Formula & Case & Functional & Remark & Result \\
\hline
silicon (111) surface with one CH3 bonded to every outermost atom & F atom (bonded to C of the surface) of reacted ClF3 (split into ClF (with no bond to the surface), CH3F (with CH3 from the slab, with no bond to the surface) and F (on Si)), θ = 0.87 nm⁻² & HSE06 ΔSCF on r2SCAN+rVV10 geometries & not checked against measurements; other products may be lower; less sure, as electrons probably drifted into a level that the hole pulls down & core-level F 1s binding-energy shift relative to F bonded to Cl in gaseous ClF3, a mean over 3 such atoms -1.69 eV \\
bare hexagonal La2O3(0001) & F atom (in ClF; bonded to Cl) of reacted ClF3 (split into ClF (on La) and 2 × F (on La)), coverage 0.83 per nm² & HSE06 ΔSCF on r2SCAN+rVV10 geometries & not checked against measurements; other products may be lower; a little less sure, as it converged slowly & core-level F 1s binding-energy shift relative to F bonded to Cl in gaseous ClF3, a mean over 3 such atoms -3.10 eV \\
α-Al2O3 & pair made of Cl replacing O and F replacing O, charge -2, atom: F with 3 Al at 1.78 to 2.25 Å and 2 O at 2.09 to 2.17 Å, part of the defect & PBEsol ΔSCF on r2SCAN geometries & such values missed their lab check, which had only other elements & F 1s XPS chemical shift vs. F on the O site (q = +1) -3.89 eV \\
(101) face of alpha-cristobalite SiO2 carrying 4.9 hydroxyls per square nanometre as single silanols & F atom (in F4P; bonded to P; F-P 1.55 Å; one of 2 alike) of reacted PF5 (split into F4HOP (with OH from the slab, with no bond to the surface) and F (on Si)), θ = 0.61 nm⁻² & PBEsol ΔSCF on r2SCAN+rVV10 geometries & not checked against measurements; other products may be lower & core-level F 1s binding-energy shift relative to F bonded to P in gaseous PF5, a mean over 5 such atoms -1.19 eV \\